First-principles data

With DFT-r2SCAN, we obtain for the (11-20) surface of PtNi2Si3 in R3m (3.7 Å film) an avg. NN distance rNN of 2.280 Å and a smallest interatomic separation of 2.184 Å.

With DFT-PBEsol, we obtain for the (100) facet of CaVAs2O8 in C2/m, #12 (12.0 Å thin film) an avg. NN distance rNN of 1.747 Å, a height difference between the highest and lowest nuclei in the film of 11.69 Å and a smallest interatomic separation of 1.584 Å.

Calculations on the (010) facet of RuPtO4 in P21/c, #14 (4.5 Å thin film) with DFT-r2SCAN yield an avg. NN distance rNN of 1.866 Å, a height difference between the highest and lowest nuclei in the film of 4.335 Å and a smallest interatomic separation of 1.800 Å.

With DFT-HSE06, we obtain for the (100) facet of InAl4P2As3 in Imm2, #44 (8.0 Å thin film) an avg. NN distance rNN of 2.409 Å, a height difference between the highest and lowest nuclei in the film of 6.811 Å and a smallest interatomic separation of 2.331 Å.

With DFT-PBEsol, we obtain for the (0001) surface of Fe3Ir in R-3m (3.4 Å film) an avg. NN distance rNN of 2.317 Å, a height difference between the highest and lowest nuclei in the film of 2.440 Å and a smallest interatomic separation of 2.187 Å.

With DFT-r2SCAN, we obtain for the (100) facet of HfNiSi2 in P4/nmm, #129 (14.6 Å thin film) an avg. NN distance rNN of 2.436 Å, a height difference between the highest and lowest nuclei in the film of 13.19 Å and a smallest interatomic separation of 2.174 Å.

With DFT-r2SCAN, we obtain for the (101) facet of Ta4W5 in I4/mmm, #139 (6.1 Å thin film) an avg. NN distance rNN of 2.609 Å, a height difference between the highest and lowest nuclei in the film of 4.828 Å and a smallest interatomic separation of 2.599 Å.

With DFT-HSE06, we obtain for the (010) facet of InAl4As3Sb2 in Imm2, #44 (8.4 Å thin film) an avg. NN distance rNN of 2.527 Å, a height difference between the highest and lowest nuclei in the film of 7.128 Å and a smallest interatomic separation of 2.422 Å.

With DFT-r2SCAN, we obtain for the (110) facet of TiMnIrSn in F-43m, #216 (6.5 Å thin film) (remark: doubtful) an avg. NN distance rNN of 2.639 Å, a height difference between the highest and lowest nuclei in the film of 5.292 Å and a smallest interatomic separation of 2.586 Å.

With DFT-PBEsol, we obtain for the (100) surface of BaSrAl2 in Cmcm (9.0 Å film) an avg. NN distance rNN of 2.983 Å, a height difference between the highest and lowest nuclei in the film of 7.053 Å and a smallest interatomic separation of 2.534 Å.

With DFT-PBEsol, we obtain for the (110) surface of CoB in Pnma (5.2 Å film) an avg. NN distance rNN of 1.892 Å, a height difference between the highest and lowest nuclei in the film of 4.449 Å and a smallest interatomic separation of 1.782 Å.

With rVV10, we obtain for a 2D slab of AsP in C2/m, #12 (5L) an avg. NN distance rNN of 2.348 Å, a distance between the outermost atomic planes of 17.97 Å and an average spacing between neighboring layers of 4.138 Å.

With DFT-HSE06, we obtain for the (010) facet of Cs2In2As2O in C2/m, #12 (8.7 Å thin film) an avg. NN distance rNN of 2.505 Å, a height difference between the highest and lowest nuclei in the film of 6.823 Å and a smallest interatomic separation of 2.017 Å.

With DFT-r2SCAN, we obtain for the (110) facet of La3Pt3P2 in Cmcm, #63 (7.8 Å thin film) an avg. NN distance rNN of 2.528 Å, a height difference between the highest and lowest nuclei in the film of 7.438 Å and a smallest interatomic separation of 2.311 Å.

Calculations on a (101) thin film of Mg2PdSn2 (thickness ≈ 9 Å, indices referred to the ordered cell, Cd substituted for the outermost Mg) with DFT-PBEsol yield an avg. NN distance rNN of 2.701 Å, a distance between the outermost atomic planes of 7.823 Å and a nearest-neighbour distance from a substitution site to the rest of the slab of 2.750 Å.

With DFT-r2SCAN, we obtain for the (110) facet of Ti4Ru5Ga in P4/mmm, #123 (6.5 Å thin film) an avg. NN distance rNN of 2.564 Å, a height difference between the highest and lowest nuclei in the film of 4.742 Å and a smallest interatomic separation of 2.509 Å.

Calculations on the (110) facet of LiScPdSn in F-43m, #216 (6.8 Å thin film) with DFT-r2SCAN yield an avg. NN distance rNN of 2.696 Å, a height difference between the highest and lowest nuclei in the film of 7.476 Å and a smallest interatomic separation of 2.658 Å.

Calculations on the (100) facet of Ta4W in I4/m, #87 (3.6 Å thin film) with DFT-r2SCAN yield an avg. NN distance rNN of 2.655 Å, a height difference between the highest and lowest nuclei in the film of 2.192 Å and a smallest interatomic separation of 2.610 Å.

Calculations on the (110) surface of La2NiSn4 in Amm2 (6.4 Å film) with DFT-r2SCAN yield an avg. NN distance rNN of 2.773 Å, a height difference between the highest and lowest nuclei in the film of 5.139 Å and a smallest interatomic separation of 2.545 Å.

With DFT-r2SCAN, we obtain for the (10-10) facet of Co2NiSi3 in P-3m1, #164 (13.5 Å thin film) an avg. NN distance rNN of 2.310 Å, a height difference between the highest and lowest nuclei in the film of 12.47 Å and a smallest interatomic separation of 2.194 Å.

Calculations on the (010) facet of Zr2Ru3PdSi3 in Amm2, #38 (16.3 Å thin film) with DFT-r2SCAN yield an avg. NN distance rNN of 2.496 Å, a height difference between the highest and lowest nuclei in the film of 14.93 Å and a smallest interatomic separation of 2.342 Å.

Calculations on the (100) facet of IrCo4Al5 in Cmmm, #65 (8.1 Å thin film) with DFT-r2SCAN yield an avg. NN distance rNN of 2.434 Å, a height difference between the highest and lowest nuclei in the film of 6.332 Å and a smallest interatomic separation of 2.383 Å.

With DFT-r2SCAN, we obtain for the (110) facet of PbO2 in C2/m, #12 (8.8 Å thin film) an avg. NN distance rNN of 2.104 Å, a height difference between the highest and lowest nuclei in the film of 8.749 Å and a smallest interatomic separation of 1.998 Å.

Calculations on the (10-11) facet of Rh2ZnSn4 in R-3m, #166 (3.7 Å thin film) with DFT-r2SCAN yield an avg. NN distance rNN of 2.621 Å, a height difference between the highest and lowest nuclei in the film of 1.810 Å and a smallest interatomic separation of 2.605 Å.

Calculations on the (111) facet of vacancy-ordered double perovskite Cs2TeCl6 in Fm-3m, #225 (18.1 Å thin film) with DFT-r2SCAN yield an avg. NN distance rNN of 2.806 Å, a height difference between the highest and lowest nuclei in the film of 15.16 Å and a smallest interatomic separation of 2.545 Å.

Calculations on the (100) facet of MnNbO4 in I-4m2, #119 (3.9 Å thin film) with DFT-PBEsol yield an avg. NN distance rNN of 1.853 Å, a height difference between the highest and lowest nuclei in the film of 3.043 Å and a smallest interatomic separation of 1.770 Å.

Calculations on the (001) surface of Cr2Al3 in P4132 (6.5 Å film) with DFT-PBEsol (remark: doubtful) yield an avg. NN distance rNN of 2.484 Å, a height difference between the highest and lowest nuclei in the film of 5.887 Å and a smallest interatomic separation of 2.260 Å.

Calculations on the (11-20) facet of CoPdNi5 in R3m, #160 (6.3 Å thin film) with DFT-PBEsol yield an avg. NN distance rNN of 2.373 Å, a height difference between the highest and lowest nuclei in the film of 5.549 Å and a smallest interatomic separation of 2.297 Å.

With DFT-r2SCAN, we obtain for the (010) facet of PtPdTe2Se2 in P21/c, #14 (16.3 Å thin film) an avg. NN distance rNN of 2.573 Å, a height difference between the highest and lowest nuclei in the film of 14.68 Å and a smallest interatomic separation of 2.462 Å.

Calculations on a (100) film of PdAuAg (about 9 Å thick (on the ordered crystal's own axes), with Cu for the outermost Ag) with DFT-PBEsol yield an avg. NN distance rNN of 2.707 Å, a distance between the outermost atomic planes of 6.919 Å and a nearest-neighbour distance from a substitution site to the rest of the slab of 2.646 Å.

Calculations on the (010) facet of InGa4Al in C2/m, #12 (9.6 Å thin film) with DFT-PBEsol yield an avg. NN distance rNN of 2.763 Å, a height difference between the highest and lowest nuclei in the film of 8.245 Å and a smallest interatomic separation of 2.670 Å.

With DFT-HSE06, we obtain for the (100) surface of Fr2AgAuCl6 in I4/mmm (3.6 Å film) an avg. NN distance rNN of 2.575 Å, a height difference between the highest and lowest nuclei in the film of 3.235 Å and a smallest interatomic separation of 2.297 Å.